DFT results

Calculations on Li6CdZn in R-3m (-3.6% biaxial strain in the (0001) plane, other dimensions held) with TPSS yield a DOS within ~0.2 eV of EF of 0.423 states/eV per atom, a ΔE vs. the undeformed cell of 11.03 meV per atom and an avg. in-plane stress (+ = tension) of -2.457 GPa.

Calculations on AgAu2Sn in R3m (on the lattice of AgCu2Sn) with DFT-PBEsol yield a DOS within ~0.2 eV of EF of 0.243 states/eV per atom.

Calculations on Ta2W3 in No. 69 (uniaxial strain ε = +1% along [100]) with DFT-PBEsol yield a DOS within ~0.2 eV of EF of 0.579 states/eV per atom, a ΔE vs. the undeformed cell of 1.571 meV per atom and a stress along the uniaxial loading direction (positive for tension) of 2.682 GPa.

Calculations on C54-TiSi2 (under 3 GPa pressure) with DFT (LDA) yield a DOS within ~0.2 eV of EF of 0.355 states/eV per atom.

Calculations on GaAlNSb in R3m with vdW-DF-cx yield a DOS within ~0.2 eV of EF of 0.244 states/eV per atom.

With DFT-PBEsol, we obtain for RbYAg8 in No. 12 a DOS within ~0.2 eV of EF of 0.329 states/eV per atom.

With PBE+rVV10L, we obtain for Sc2AlAs3 in P-6m2 a DOS within ~0.2 eV of EF of 0.198 states/eV per atom.

With vdW-DF, we obtain for PbGe2SnTe5 in P3m1 (at 1 GPa) (remark: doubtful) a DOS within ~0.2 eV of EF of 0.473 states/eV per atom.